Formula, Space group, Case, Functional, Result, observed
rhombohedral Ge2 S1 Se1, R-3m, -, PBEsol, cell parameter a 3.852 Å; lattice constant c 18.84 Å; crystallographic density D_x 5.273 g/cm3; ⟨d_NN⟩ 2.703 Å, -
trigonal C5 N1 Ti6, P-3m1, keeping the Zr6C5N lattice, r2SCAN, ⟨d_NN⟩ 2.304 Å; mean distance d_avg of the 6 nearest atoms from the Ti site 2.349 Å, -
hexagonal Ca1 Pt5, P6/mmm, -, PBEsol, cell parameter a 5.313 Å; lattice constant c 4.372 Å; crystallographic density D_x 15.78 g/cm3; ⟨d_NN⟩ 2.730 Å; shortest Pt–neighbor distance in the first coordination shell 2.657 Å; longest Pt–neighbour distance in the first coordination sphere 2.670 Å, "a = 5.322, c = 4.368 Å (Cu5Ca type)"
orthorhombic N1 Te1 Zr2, Pmm2, -, PBE, mean atomic volume 18.3 Å^3/atom, -
SnSi2Ge3, Cc, "+1.5% biaxial strain in the (001) plane, other dimensions held", r²SCAN+rVV10, computed band gap E_g 0.46 eV, -
tetragonal Cu2 Pb1, I4/mmm, -, EAM (force field), mean atomic volume 17.8 Å^3/atom, -
W2SSe3, -, sheet, r2SCAN, cell parameter a 3.282 Å; b-axis length 5.680 Å; ⟨d_NN⟩ 2.472 Å; thickness excluding van der Waals radii 3.379 Å; shortest S–neighbor distance in the first coordination shell 2.407 Å; longest S–neighbour distance in the first coordination sphere 2.416 Å, -
tetragonal Au1 In1 Pd1 Zr1, P4mm, -, PBE, mean atomic volume 19.7 Å^3/atom, -
tetragonal Ba3 O9 Sn2 Zr1, P4/mmm, -, PBEsol, cell parameter a 4.162 Å; lattice constant c 12.41 Å; crystallographic density D_x 6.832 g/cm3; ⟨d_NN⟩ 2.241 Å; shortest O–neighbor distance in the first coordination shell 2.055 Å; longest O–neighbour distance in the first coordination sphere 2.091 Å, -
trigonal C6 Si1 Sn5, P31m, -, MACE-MPA-0 (machine-learned potential), mean atomic volume 15.3 Å^3/atom, -
trigonal Ga1 In1 N2, P3m1, -, PET-OMAD-S+D3(BJ) (machine-learned potential), ΔE_f -0.30 eV/atom, -
Pb2HfTiO6, P4mm, -, PBEsol, stiffness matrix element C13 88.76 GPa; stiffness matrix element C33 149.0 GPa; stiffness matrix element C44 33.45 GPa; ν (Hill average) 0.321; polycrystalline P-wave velocity 4.669 km/s; v_t (polycrystal) 2.397 km/s, -
orthorhombic Si4 Ti1 W1, Amm2, -2.4% [001] uniaxial strain, r2SCAN, N(E) within ~0.2 eV of E_F 0.463 states/eV per atom; strain energy per atom 4.890 meV per atom; longitudinal stress in uniaxial tension (+) or compression (−) -5.236 GPa, -
2H-WSe2, -, under an applied pressure of 1.5 GPa, LDA (VWN), computed band gap E_g 0.73 eV, WSe2 (P63/mmc): band gap = 1.2 eV (n-type)
tetragonal Ba1 O6 Ru2 Sr1, P4/mmm, ε_biax = -4.5% in the (001) plane, PBE, N(E) within ~0.2 eV of E_F 0.702 states/eV per atom; strain energy per atom 49.82 meV per atom; average of the two in-plane principal stresses (tension taken as positive) -12.44 GPa, -
orthorhombic Nb3 Sb4 Ta1, Pmm2, -, PBE, ΔE_f -0.11 eV/atom, -